Simulation summary

| crystal | case | theory | d_min(Ru-Si) at the Ru solute [Å] | d_min(Ru-Mo) at the Ru solute [Å] | QTAIM charge of the Ru solute [e] | μ_Hirshfeld(Ru solute) [μ_B] | Voronoi volume of the Ru solute [Å³] |
|---|---|---|---|---|---|---|---|
| Ru_Mo at the (114)[1-10] symmetric tilt grain boundary in C11b MoSi2 | site of lowest segregation energy, one solute atom per 0.81 nm² | DFT-r2SCAN | 2.42 | 3.06 | -0.88 | 0.00 | 13.8 |